Calculated properties

According to HSEsol, the (100) surface plane of CaCuMg [Pbcm] (5.7 Å film) (remark: doubtful: it includes the strain energy of another functional's geometry) has a specific surface energy of 0.69 J m-2. At the r2SCAN+SOC level, the (001) surface plane of In₃Pt₂Y₂ [C2/m] (13.6 Å film) shows a work function Φ of 4.06 eV. According to r2SCAN, the point defect Mo_{Zn} in hexagonal SZn (1 in 18) has a ΔE_sub of 3.70 eV. At the HSE06 level, the point defect Al_{Zn} (site 1 of 2) in ordered Mg₀.₅Zn₀.₅Se [Cm] (under +0.8% of biaxial strain in the (10-10) plane ({211} on the underlying cubic axes), 1 in 8) shows a calculated largest energy gap near the Fermi level of 2.403 eV and a calculated gap between the highest occupied and lowest unoccupied levels of 0.000 eV. According to HSE06, ordered BaMnAl₀.₅In₂.₅ [I4/mmm] (remark: not the ground state; doubtful) has an incompressibility of 20 GPa. According to PBEsol, the point defect Mn_{Al}[0] in AlAu₅Mn [P4/mmm] (28-atom cell) has a density of electronic states g(E) within roughly 0.4 eV on either side of the Fermi level of 0.402 states/eV per atom, a spin polarization ratio near the Fermi energy of 1.86 %, a total magnetic moment per cell of 3.828 Bohr magnetons and a maximum local spin moment of 4.226 Bohr magnetons. According to r2SCAN, In4AlAs3Sb2 [R3m] has a lattice constant a of 4.383 Å, a c lattice constant of 53.98 Å, a calculated density of 5.294 g/cm³, an average nearest-neighbour interatomic distance of 2.655 Å and a closest atom–atom distance of 2.617 Å. At the r2SCAN+rVV10+SOC level, the (101) surface of LuPb2 [I4/mmm] (10.9 Å film) shows a specific surface energy of 0.80 J m-2. According to PBEsol, the point defect In_{Co} in melilite-type Ca₂CoO₇Si₂ (1 in 4) has a calculated gap between the highest occupied and lowest unoccupied levels of 0.000 eV. According to r2SCAN, the point defect F_{O} (site 1 of 7) in Al₂GeO₉Ti₂ [C2/m] (1 in 18) has a ΔE_sub of 0.35 eV. According to HSE06, the point defect Vac_{Se}[0] (site 2 of 2) in GeP₂Se₃Y₆ [P1̄] (36-atom cell) has a density of electronic states g(E) within roughly 0.4 eV on either side of the Fermi level of 0.258 states/eV per atom. At the r2SCAN level, the point defect Vac_{H}[0] in BaBr₂H [P2/m] (32-atom cell, from the pure elements) shows a ΔEf of 2.12 eV. At the HSE06 level, Ag substituting for Cu (next to 2 Co, 6 Cu and 6 Ti) in Ti4CoCu3 [P4mm] (1 in 12) shows a ΔE_sub of 0.49 eV. At the HISS level, the point defect Vac_{Zr}[0] (11-fold site) in Ge₂PtZr₆ [P31m] (27-atom cell) shows a density of electronic states g(E) within roughly 0.4 eV on either side of the Fermi level of 0.742 states/eV per atom. At the optB86b-vdW level, I substituting for S in CuHfNS [R-3m] (1 in 8) (remark: doubtful: it includes the strain energy of another functional's geometry) shows a ΔE_sub of 1.89 eV. At the HSE06 level, the (010) surface of RbHg2InTe4 [I222] (13.2 Å film) shows a calculated band gap of 2.42 eV.